{"compound": "Sc3Pt2Zn intermetallic", "space_group": "P-3m1", "method": "r²SCAN", "second-order elastic constant C11 [GPa]": 191, "second-order elastic constant C12 [GPa]": 104, "second-order elastic constant C13 [GPa]": 79.1, "second-order elastic constant C33 [GPa]": 173, "second-order elastic constant C44 [GPa]": 25.3, "second-order elastic constant C14 [GPa]": 2.0}
{"compound": "barium chromium tin oxide (Ba3CrSn2O9)", "space_group": "C2/m", "method": "r²SCAN+U", "second-order elastic constant C44 [GPa]": 102, "second-order elastic constant C55 [GPa]": 103, "second-order elastic constant C66 [GPa]": 107, "second-order elastic constant C15 [GPa]": 8.7, "second-order elastic constant C25 [GPa]": -3.1, "second-order elastic constant C35 [GPa]": 2.8}
{"compound": "C10H10K2O8S2", "space_group": "P21/c", "method": "r²SCAN+rVV10", "second-order elastic constant C46 [GPa]": 3.3}
{"compound": "indium sulfide", "space_group": "Cmc21", "method": "r²SCAN+rVV10", "second-order elastic constant C44 [GPa]": 3.3, "second-order elastic constant C55 [GPa]": 25.4, "second-order elastic constant C66 [GPa]": 16.4}
{"compound": "Ruddlesden–Popper Li2O7SrTa2", "space_group": "Cmcm", "method": "r²SCAN", "second-order elastic constant C11 [GPa]": 128, "second-order elastic constant C12 [GPa]": 68.8, "second-order elastic constant C13 [GPa]": 65.4, "second-order elastic constant C22 [GPa]": 324, "second-order elastic constant C23 [GPa]": 137, "second-order elastic constant C33 [GPa]": 317}
{"compound": "ZrNi2 intermetallic", "space_group": "Cmcm", "method": "r²SCAN", "second-order elastic constant C11 [GPa]": 238, "second-order elastic constant C12 [GPa]": 154, "second-order elastic constant C13 [GPa]": 135, "second-order elastic constant C22 [GPa]": 237, "second-order elastic constant C23 [GPa]": 124, "second-order elastic constant C33 [GPa]": 277}
{"compound": "C2SiSnTi4", "space_group": "P-6m2", "method": "r²SCAN", "second-order elastic constant C11 [GPa]": 297, "second-order elastic constant C12 [GPa]": 79.7, "second-order elastic constant C13 [GPa]": 92.5, "second-order elastic constant C33 [GPa]": 306, "second-order elastic constant C44 [GPa]": 121}
{"compound": "CsGeTaS5", "space_group": "P-1", "method": "r²SCAN+rVV10", "second-order elastic constant C24 [GPa]": -6.7, "second-order elastic constant C25 [GPa]": 1.0, "second-order elastic constant C26 [GPa]": -0.9, "second-order elastic constant C34 [GPa]": -19.8, "second-order elastic constant C35 [GPa]": 0.5, "second-order elastic constant C36 [GPa]": -1.7}
{"compound": "niobium pentoxide", "space_group": "P1", "method": "r²SCAN", "second-order elastic constant C44 [GPa]": 44.5, "second-order elastic constant C55 [GPa]": 48.4, "second-order elastic constant C66 [GPa]": 48.3, "second-order elastic constant C14 [GPa]": -1.1, "second-order elastic constant C15 [GPa]": 1.5, "second-order elastic constant C16 [GPa]": -1.8}
{"compound": "CoMn2O12P3", "space_group": "P-1", "method": "r²SCAN+U", "second-order elastic constant C44 [GPa]": 61.6, "second-order elastic constant C55 [GPa]": 63.2, "second-order elastic constant C66 [GPa]": 47.1, "second-order elastic constant C14 [GPa]": -1.2, "second-order elastic constant C15 [GPa]": 8.3, "second-order elastic constant C16 [GPa]": 8.9}
{"compound": "LaYFe2Ge4", "space_group": "Pm", "method": "r²SCAN", "second-order elastic constant C44 [GPa]": 47.2, "second-order elastic constant C55 [GPa]": 49.7, "second-order elastic constant C66 [GPa]": 34.5, "second-order elastic constant C15 [GPa]": -7.2, "second-order elastic constant C25 [GPa]": 9.1, "second-order elastic constant C35 [GPa]": -14.8}
{"compound": "AgAl2Se4", "space_group": "I-4", "method": "r²SCAN+rVV10", "second-order elastic constant C11 [GPa]": 45.9, "second-order elastic constant C12 [GPa]": 32.5, "second-order elastic constant C13 [GPa]": 33.0, "second-order elastic constant C33 [GPa]": 39.7, "second-order elastic constant C44 [GPa]": 13.0, "second-order elastic constant C66 [GPa]": 11.8}
{"compound": "niobium sulfide (Nb21S8)", "space_group": "I4/m", "method": "r²SCAN", "second-order elastic constant C16 [GPa]": -3.3}
{"compound": "titanium iridium nitride (Ti2IrN)", "space_group": "R-3m", "method": "r²SCAN", "second-order elastic constant C11 [GPa]": 458, "second-order elastic constant C12 [GPa]": 118, "second-order elastic constant C13 [GPa]": 157, "second-order elastic constant C33 [GPa]": 515, "second-order elastic constant C44 [GPa]": 72.4, "second-order elastic constant C14 [GPa]": 48.2}
{"compound": "GeSb4S7", "space_group": "P-3m1", "method": "r²SCAN+rVV10", "second-order elastic constant C11 [GPa]": 104, "second-order elastic constant C12 [GPa]": 30.6, "second-order elastic constant C13 [GPa]": 19.2, "second-order elastic constant C33 [GPa]": 41.3, "second-order elastic constant C44 [GPa]": 19.1, "second-order elastic constant C14 [GPa]": 8.4}
{"compound": "B2N3Rh2Y3", "space_group": "I4/mmm", "method": "r²SCAN", "second-order elastic constant C11 [GPa]": 279, "second-order elastic constant C12 [GPa]": 123, "second-order elastic constant C13 [GPa]": 147, "second-order elastic constant C33 [GPa]": 380, "second-order elastic constant C44 [GPa]": 104, "second-order elastic constant C66 [GPa]": 127}